Computed values

a-InGaZnO4 obtained at a quenching rate of 3 K ps⁻¹, Zn atom (bonded to 5 O; 2.95 Å from the defect) at interstitial H (charge -1; as a hydroxyl; nearest metals Zn at 2.4 Å, Ga at 2.5 Å, In at 2.6 Å, In at 2.7 Å and Zn at 3.0 Å) by LAK on r²SCAN geometries (remark: such values missed their lab check; a learned potential made the glass; it may ionize in a larger cell; metals trap two of the electrons, and in HSE06 such forms are almost never as stable as charge +1; includes a lasting rearrangement of the glass) => quadrupole coupling C_Q of ⁶⁷Zn -27.7 MHz